Calculated properties

wurtzite AlN alloyed with Sr and Sn at 25% and 25% of the cation sites, respectively, cell and ions relaxed to zero stress, single Al24Sr12Sn12N48 SQS cell | r2SCAN+rVV10 (remark: the gap is narrow, which makes responses unsure) | mean Born effective charge of Al (perpendicular to c) 2.62 e | mean Born effective charge of Al (along c) 2.72 e | mean Born effective charge of Sr (perpendicular to c) 2.26 e | mean Born effective charge of Sr (along c) 2.30 e | mean Born effective charge of Sn (perpendicular to c) 3.27 e | mean Born effective charge of Sn (along c) 3.32 e
monoclinic (P21/c) Hf0.5Zr0.5O2 with Al on 6.25% of the cation sites and Cl on 3.12% of the anion sites, stress-free, one quasi-random Hf15Zr15Al2O62Cl2 cell | r2SCAN+rVV10 | mean Born effective charge of Al 3.34 e | mean Born effective charge of Hf 5.14 e | mean Born effective charge of Zr 5.22 e | mean Born effective charge of O -2.58 e | mean Born effective charge of Cl -1.09 e